Simulation summary

formula	space group	system	method	remark	result
NaMgP	P6<sub>3</sub>mc	+2.25% biaxial strain parallel to (0001)	DFT-LDA	-	strain normal to the (0001) plane -0.806 %
ordered VS<sub>0.5</sub>Se<sub>1.5</sub>	P3m1	-	DFT (PBEsol)	doubtful: it includes the strain energy of another functional's geometry	formation energy -0.85 eV/atom
alpha-Zr	P6<sub>3</sub>/mmc	-	DFT (PBE)	-	lowest optical phonon at the zone centre (negative if imaginary) 75.78 cm⁻¹
ordered Sn<sub>0.5</sub>Ge<sub>0.5</sub>Te	Pm	+1% biaxial strain parallel to (001)	PET-OMat-S (machine-learned potential)	-	volume 31.9 Å³/atom
RuPtIr4Si6	I-42m	-	PET-OMat-S (machine-learned potential)	doubtful: it relaxed to a cell whose proportions differ from the given one's by over 8%; without LO-TO splitting	highest zone-center phonon frequency 482 cm-1
CuAlCr4S8	F-43m	+2% uniaxial strain along [111]	SevenNet-0 (machine-learned potential)	-	energy relative to the unstrained cell 2.136 meV/atom; uniaxial stress, positive in tension 1.971 GPa
TaNbC	P3m1	+1.2% uniaxial strain along [1-100]	PET-OMAD-S (machine-learned potential)	-	volume 13.8 Å³/atom
VFeSb	F-43m	in the NbFeSb lattice	DFT (PBE)	-	largest spin moment on one atom 0.000 μB; Poisson's ratio (Hill average) 0.327; longitudinal speed of sound in a polycrystal 4.747 km/s; transverse speed of sound in a polycrystal 2.406 km/s; elastic Debye temperature 308.6 K